regular Si-Si bond with added O near the SiO2/Si(001) interface (model 2), 1.9 Å from interface 1 on the Si side by HSE06 (remark: one site in one model; shallow levels aren't counted) -> q for all EF within the Si band gap 0.00 e
interstitial H near the interface of HfO2/SiO2 on Si(001), a-HfO2 region, 2.0 Å from interface 3 (second interface of SiO2 with HfO2), 1×O at q = +1, 2×Hf at q = -1 by TASK (remark: one site in one model; shallow levels aren't counted; its depth differs with its charge) -> q for all EF within the Si band gap -1 e